{"compound": "KNbTe2", "space_group": "P63/mmc", "system": "elements: Nb and Te", "method": "r2SCAN+rVV10", "energy of the cheapest swap of Nb and Te [eV]": 5.53}